Calculated properties

formula  symmetry  case  functional  remark  substitutional energy [eV]
Mg2Sc2Ir4B  I4/mmm  Al_Mg, 1 out of 8  r2SCAN+D3(BJ)  -  -0.73
HfZr4Zn5  P4/mmm  Ta_Hf, 1 out of 4  optB88-vdW  doubtful: it includes the strain energy of another functional's geometry  1.09